SevenNet-0 (machine-learned potential) run on Ge₂Bi₂S₂Te₃ (space group Cm, No. 8) finished: volume = 30.7 Å³/atom
PW91 run on Pb₃S₂Se(100) surface (space group C2/m, No. 12), t_film = 6.4 Å (remark: doubtful: it includes the strain energy of another functional's geometry) finished: specific surface energy = 0.49 J/m^2
PBE0@PBE run on ordered Mg₀.₄Zn₀.₆O (space group R3m, No. 160) finished: calculated largest energy gap near the Fermi level = 3.786 eV, calculated HOMO-LUMO gap = 3.786 eV; vs experiment: Mg0.4Zn0.6O (alloy, wurtzite, P63mc): optical gap 4.35 eV (film, 298 K, direct-gap plot, excitonic edge, barrier layer, optical transmittance)
r2SCAN+D3(BJ) run on AlGaCO (space group Pm, No. 6) (remark: doubtful: it includes the strain energy of another functional's geometry) finished: mixing energy relative to Ga₂CO and Al₂CO in the R3m structure = -12.16 meV per atom
DFT-PBEsol run on ordered Hf₀.₅Zr₀.₅Si₀.₅Ge₀.₅ (space group Pmn2₁, No. 31) finished: volume = 17.6 Å³/atom
optB88-vdW run on ordered PbS₀.₅Se₀.₅(11-20) surface (space group R-3m, No. 166), t_film = 6.5 Å finished: work function Φ = 4.43 eV
PBE+D3(BJ) run on K5Sr2As3 (space group I4/mmm), (100) surface, 10.8 Å film finished: VBM depth below vacuum = 1.77 eV
DFT-PBE run on ordered Mg₀.₅Zn₀.₅O(110) surface (space group P4/mmm, No. 123), t_film = 4.3 Å finished: specific surface energy = 0.70 J/m^2
revPBE+D3 run on alpha-silicon nitride, germanium-on-nitrogen substitution (site 4 of 4), 1-in-16 replacement finished: net μ_spin per cell = 1 μB, largest on-site spin moment = 0.186 μB
PBE+D3(BJ) run on zinc thiogallate (ZnGa₂S₄) (space group R-3m, No. 166), 2D form, 2-layer slab finished: conduction band minimum below the vacuum level = 4.14 eV
PBE+D3(BJ) run on ZrTi₂SnTe₈ (space group P2/m, No. 10), neutral antisite tellurium on the titanium sublattice, periodic cell with 24 atoms finished: average nearest-neighbor outward relaxation at the defect site = 0.204 Å, max. displacement of host atoms = 0.241 Å
DFT-PBE run on MoSTe (space group P-3m1, No. 164), antimony-on-tellurium substitution, 1-in-8 replacement (remark: doubtful: it includes the strain energy of another functional's geometry) finished: substitutional energy = 0.74 eV
SCAN run on L12 Ni₃Fe, zinc-on-iron substitution, 12.5% Zn doping finished: DOS near E_F (about ±0.4 eV) = 0.558 states/eV per atom, electron spin polarization in an energy window around E_F = -52.23 %, net μ_spin per cell = 37.99 μB, largest on-site spin moment = 3.146 μB
DFT-PBE run on spinel ZnGa2O4 (space group Fd-3m), neutral Ga vacancy, 28-atom cell finished: average nearest-neighbor outward relaxation at the defect site = 0.182 Å, max. displacement of host atoms = 0.200 Å
DFT-PBEsol run on K₂MnV₂O₇ (space group P-42₁m, No. 113), neutral potassium-site vacancy, periodic cell with 24 atoms finished: average nearest-neighbor outward relaxation at the defect site = 0.217 Å, max. displacement of host atoms = 0.394 Å
DFT-PBE run on orthorhombic nickel germanide(010) surface, t_film = 5.1 Å finished: DOS near E_F (about ±0.2 eV) = 0.469 states/eV per atom